{"formula": "ZnPdO3", "sg": "C2/m", "xc": "r²SCAN+rVV10", "volume per atom [Å³ per atom]": 11.1}
{"formula": "Ba₃Si₆O₆(CN₂)₃N₄", "sg": "P1", "xc": "PBE0", "volume per atom [Å³ per atom]": 15.1}
{"formula": "MgZn₃N₂I₂", "sg": "Pbca", "xc": "r²SCAN+rVV10", "volume per atom [Å³ per atom]": 20.3}
{"formula": "chalcopyrite LiGaTe2", "sg": "I-42d", "xc": "r²SCAN+rVV10", "volume per atom [Å³ per atom]": 29.5}